Within r²SCAN+rVV10, Ag1 Au1 Ga2 Te4 (space group Pc) is found to have a formation energy of -0.3 eV/atom.
Ir1 Rh1 Se3 (space group Pca2₁) was studied in r²SCAN+rVV10, where its formation energy equals -0.4 eV/atom.
Within r2SCAN, spinel LiTi₂O₄ (space group Fd3̄m) is found to have a formation energy of -3.1 eV/atom.
Within r2SCAN, Ga1 Ge2 Ni4 P1 Zr4 (space group I4̄2m) is found to have a formation energy of -0.9 eV/atom.
Within r²SCAN+rVV10, Hf1 Pd2 S6 (space group P3̄m1) is found to have a formation energy of -0.8 eV/atom.
Within r²SCAN+rVV10, As2 Se2 Te1 (space group C2/m) is found to have a formation energy of -0.1 eV/atom.
B2 Cs3 O6 Sc1 (space group P2₁/c) was studied in r2SCAN, where its formation energy equals -2.6 eV/atom.
Cs2GeSbOS3I (space group P21) was studied in r²SCAN+rVV10, where its formation energy equals -1.1 eV/atom.
GdLuO3 (space group R-3) was studied in HSE06, where its formation energy equals -3.6 eV/atom.
Within r²SCAN+rVV10, Hg8Te (space group P4/m) is found to have a formation energy of 0.0 eV/atom.
Within r2SCAN, Ir3 O8 Pd1 (space group Cmmm) is found to have a formation energy of -0.8 eV/atom.
Within r²SCAN+rVV10, rhombohedral RbGeI3 (space group R3m) is found to have a formation energy of -0.9 eV/atom.
Co2Ti10CN4I3 (space group P-4m2) was studied in r2SCAN, where its formation energy equals -1.1 eV/atom.
Within r²SCAN+rVV10, Ga1 Rb1 Sn1 Te4 (space group P4/nbm) is found to have a formation energy of -0.6 eV/atom.
SiBC2 (space group F-43m) was studied in r2SCAN, where its formation energy equals 0.5 eV/atom.
hafnium selenite (Hf(SeO₃)₂) (space group P3̄) was studied in r²SCAN+rVV10, where its formation energy equals -1.8 eV/atom.